First-principles data

Calculations on the (0001) I1 intrinsic stacking fault in gallium nitride (GaN) (#186) (under 2% tensile biaxial strain in the plane, repeated every 49 Å) with HSE06 on r²SCAN geometries (remark: not checked against measurements) yield a theoretical band gap reduction of 0.026 eV, a valence band edge shift with respect to the perfect crystal of 0.005 eV, a conduction band minimum relative to that of the pristine bulk of -0.021 eV and a theoretical band gap of the perfect crystal of 2.945 eV.

With DFT-r2SCAN, we obtain for a Zn atom (bonded to 4 O; 3.33 Å from the defect) at an O vacancy (charge +2; the missing O was bonded to 2 In and 1 Zn; nearest metals Zn at 2.0 Å, In at 2.3 Å, In at 2.6 Å, Ga at 3.2 Å and Zn at 3.3 Å) in amorphous In-Ga-Zn oxide (In:Ga:Zn = 3:1:2) (remark: such values missed their lab check; a learned potential made the glass) a ⁶⁷Zn NQCC (C_Q) of 25.0 MHz and an asymmetry parameter of the nuclear quadrupole interaction of 0.69.

With RPBE//r²SCAN+rVV10, we obtain for the reaction Hf* + 4 F* + 3 Ga(NMe2)3(g) → Hf vacancy + HfF(NMe2)3(g) + 3 GaF(NMe2)2(g) at a top Hf atom (originally bonded to already come out onto the surface, 6.3 Å from its site, and has 6 F) on fluorinated monoclinic HfO2(-111), with 18.3 F per nm² (in a rebuilt form of the surface, 1.31 nm² cell) (remark: r2SCAN+rVV10 missed its lab check on which materials etch; the surface has many rebuilt forms, and lower ones may exist; the surface is metastable, as it has a lower form) an overall reaction energy per atom removed of 2.07 eV.

With DFT-PBEsol, we obtain for polar orthorhombic ZrO2 (space group 29) with a cation-site Ti fraction of 9.38% (stress-free, one quasi-random Zr29Ti3O64 cell, single domain, axis 1 the long one and 3 along the polarization as counted from fluorite) (remark: not checked against measurements) a piezoelectric strain constant d33 of -4.8 pm/V, a piezoelectric strain constant d31 of -12.8 pm/V, a piezoelectric strain constant d32 of -4.4 pm/V, a piezoelectric strain constant d15 of -8.4 pm/V, a piezoelectric strain constant d24 of 7.1 pm/V and an effective piezoelectric coefficient d33,f of a clamped film along c of -8.13 pm/V.

With ωB97M-V//ωB97X-D3(BJ), we obtain for gaseous ZrCl4(OH2) (name: aquatetrachlorozirconium) a Zr 4d character of the excess-electron orbital in the relaxed anion of 73 %, a Cl 3p character of the excess-electron orbital in the relaxed anion of 14 %, a fraction of the relaxed anion's excess-electron orbital outside the occupied free-atom shells of 9 % and an RMS orbital radius of the additional electron in the relaxed negative ion of 1.6 angstrom.

With binary-encounter-Bethe (BEB) theory on Hartree-Fock orbitals with an ωB97M-V threshold, we obtain for gaseous EtOH (name: ethanol) (remark: not checked against measurements) an electron-impact ionization rate constant (Maxwellian EEDF, T_e = 2 eV) of 8.9e-17 m³/s, an electron-impact ionization rate constant (Maxwellian EEDF, T_e = 3 eV) of 8.9e-16 m³/s, an electron-impact ionization rate constant (Maxwellian EEDF, T_e = 5 eV) of 7e-15 m³/s and an electron-impact ionization rate constant (Maxwellian EEDF, T_e = 10 eV) of 4.2e-14 m³/s.

Calculations on a surface Ru atom (bonded to 9 Ru, and to 2 C of the adsorbate; 0.1 Å above the adsorbate-free surface's top heavy atom) beside intact adsorbed hexafluoroacetylacetone (enol) on adsorbate-free Ru(0001) (coverage 0.99 per nm²) with r²SCAN ΔSCF on r²SCAN+rVV10 geometries (remark: its lab check passed, but had no case like this) yield a Ru 3d5/2 binding energy (referenced to the Fermi level, calibrated to one measured line) of 279.70 eV, an E_B(Ru 3d5/2) − E_B(substrate Ru 3d5/2) of -0.30 eV, an initial-state term of ΔE_B(Ru 3d5/2) relative to the substrate line of -0.37 eV and a ΔBE_final(Ru 3d5/2) vs. substrate peak of 0.07 eV.

Calculations on the elementary step SiH4* → SiH3* + H* on (CH3)3CN-covered Mo(110) with 1.7 preadsorbed (CH3)3CN per nm² (1.75 nm² cell) with harmonic transition-state theory on rev-vdW-DF2 (remark: this method missed its lab check on clean surfaces' barriers; an adsorbed state may be short-lived; no saddle was found on the path) yield a log10 of the reverse reaction rate per site in s⁻¹ at unit coverages and 300 °C of 9.8.